Calculations on the reaction O-[C8H11O2Si]* + HfCp(NMe2)3 → O-Hf(C5H5)(NMe2)2* + [C8H11O2Si]NMe2* (HfCp(NMe2)3 = (cyclopentadienyl)tris(dimethylamido)hafnium) at a full inhibitor layer of trimethoxy(phenyl)silane (bound by SiPh(OMe)3 + H* → SiC8H11O2* + CH4O; 2.5 per nm²), less one molecule per cell, on amorphous HfO2 surface with an OH density of 6.7 nm⁻² (1.19 nm² periodic slab model) with ωB97M-V//r²SCAN+rVV10 (remark: not checked against measurements; an unconfirmed saddle; one patch of a glass that a learned potential made; other bonds change too; the reference layer relaxed to a lower form) yield a transition-state energy (relative to the separated reactants) of 0.64 eV and an activation barrier (from the adsorbed state) of 1.90 eV.

Calculations on the reaction Ir(acac)3 → IrC5H7O2* + C5H7O2* + C5H7O2* (in which further bonds part too; Ir(acac)3 = tris(acetylacetonato)iridium) on clean TiN(100) (1.78 nm² periodic slab model) with RPBE//r²SCAN+rVV10 (remark: not checked against measurements; other bonds change too) yield a reaction energy (from the separated reactants to the adsorbed products, with the surface annealed) of -1.95 eV.